Simulation summary

Mo (molybdenum), (1 1 0) face, thickness t = 6.6 Å | DFT-PBE | density of states within about 0.2 eV of the Fermi level 1.040 states/eV per atom
Li1 Pt2 Sn1 (P63/mmc), (10-10) face, thickness t = 11.7 Å | DFT-PBE (remark: doubtful) | density of states within about 0.2 eV of the Fermi level 0.478 states/eV per atom
MnFe2Ni3 (P2/m), (001) surface, 6.1 Å film | DFT-PBEsol | density of states within about 0.2 eV of the Fermi level 1.152 states/eV per atom | spin polarisation near the Fermi level -34.42 % | largest spin moment on one atom 2.845 μB
ThCr2Si2-type SrCo2P2, (1 0 1) face, thickness t = 7.1 Å | DFT-PBE | density of states within about 0.2 eV of the Fermi level 0.536 states/eV per atom
CoNi2 (C2/m), (100) surface, 6.0 Å film | DFT-PBEsol | density of states within about 0.2 eV of the Fermi level 1.474 states/eV per atom | spin polarisation near the Fermi level -79.74 % | largest spin moment on one atom 1.742 μB
C2 Ge1 Sn3 (P3m1) | DFT-PBE | density of states within about 0.2 eV of the Fermi level 0.229 states/eV per atom
O4 Ru1 W1 (Cmmm), (1 0 0) face, thickness t = 10.2 Å | DFT-PBE | density of states within about 0.2 eV of the Fermi level 0.673 states/eV per atom
Pt2Mo-type VNi2 (Immm), (0 1 0) face, thickness t = 3.5 Å | DFT-PBEsol | density of states within about 0.2 eV of the Fermi level 2.163 states/eV per atom